Computed values

cubic Be$_{3}$ZnSe$_{4}$ in P$\bar{4}$3m was studied in optB88-vdW, where its calculated smallest direct gap equals 2.821 eV.